Sc₈SiAs₃Te₄ in R-3m, no. 166, neutral As antisite on the Sc site (As_Sc) (next to 3 As and 3 Te), 32-atom cell
functional: r²SCAN
mean outward shift of the defect site's first shell of neighbours: 0.087 Å
largest shift of a host atom: 0.251 Å